Calculated properties

TiWS2Se2 (P-6m2, #187) | r²SCAN+D3(BJ) | density 6.354 g/cm³ | mean distance to the nearest neighbour 2.481 Å | lattice constant a 3.315 Å | lattice constant c 12.46 Å | mean distance from the Ti site to its 6 nearest neighbours 2.430 Å
VNbLi2Te4 (P-6m2, #187) | DFT (PBEsol) | density 6.469 g/cm³ | mean distance to the nearest neighbour 2.768 Å | lattice constant a 3.678 Å | lattice constant c 14.64 Å | mean distance from the Te site to its 6 nearest neighbours 2.805 Å
SnGeSe2 (C2/m, #12) | r2SCAN meta-GGA | density 5.893 g/cm³ | mean distance to the nearest neighbour 2.876 Å
Co8BC3 (C2/m, #12), AFM stacking of FM (001) layers | DFT (PBEsol) | density 8.080 g/cm³ | mean distance to the nearest neighbour 1.878 Å